Task: estimate the PBEsol ΔSCF on r2SCAN+rVV10 geometries result for a Zn atom (in C2H5Zn; bonded to C, and to 3 Ag of the surface) of the adsorbed product of the step ZnEt2 → ZnEt* + Et* on bare Ag(111) slab (coverage 0.87 per nm²) (remark: not checked against measurements; the product may have lower forms).
Answer: work-function-corrected Zn 2p3/2 core-level shift relative to Zn bonded to 2 C in gaseous ZnEt2 (adsorbate-free surface Φ added) -2.35 eV

Q: What does HSE06 ΔSCF on r2SCAN+rVV10 geometries give for a surface Zn atom (bonded to 3 O, and to C of the adsorbate; 0.3 Å above the adsorbate-free surface's top heavy atom) beside the adsorbed product of the step AlMe2(OiPr) → AlMe(OiPr)* + Me* on clean wz-ZnO(10-10) surface (coverage 0.75 per nm²) (remark: its lab check passed, but had no case like this; the product may have lower forms)?
A: The zinc 2p3/2 core-electron binding energy shift (ΔCEBE) from the same level in the substrate is -0.16 eV.

Q: What does RPBE ΔSCF on r2SCAN+rVV10 geometries give for a Zn atom (in C2H5Zn; bonded to C, and to 4 Cu of the surface) of the adsorbed product of the step ZnEt2 → ZnEt* + Et* on bare Cu(100) slab (coverage 0.99 per nm²) (remark: not checked against measurements; the product may have lower forms)?
A: The work-function-corrected Zn 2p3/2 core-level shift relative to Zn bonded to 2 C in gaseous ZnEt2 (adsorbate-free surface Φ added) is -2.73 eV.